Crystal  Symmetry  Case  Method  Remark  E_form [eV/atom]
ordered TiNCl₀.₇₅Br₀.₂₅  Fmm2  -  DFT-LDA  doubtful: it includes the strain energy of another functional's geometry  -1.82
ordered In₀.₂Ga₀.₈As₀.₈Sb₀.₂  R3m  -  GGA-PBEsol  -  -0.22
ThRhGa intermetallic  P-62m  -  PET-MAD-S 1.6 (machine-learned potential)  -  -0.98
HfZrSeO₅  -  2D form  GGA-PBE  -  -2.27
MgSiP₂ (magnesium silicon diphosphide)  Pna2₁  -  DFT-LDA  doubtful: it includes the strain energy of another functional's geometry  -0.41
MoSn₂ intermetallic  P6₂22  -  SevenNet-l3i5 (machine-learned potential)  doubtful: it relaxed to a cell whose proportions differ from the given one's by over 8%  0.30
palladium antimonide Pd₃Sb₄  C2/m  -  GGA-PBEsol  -  -0.37
hafnium platinum germanide HfPtGe₂  Pmn2₁  -  PET-OMAD-S (machine-learned potential)  -  -0.54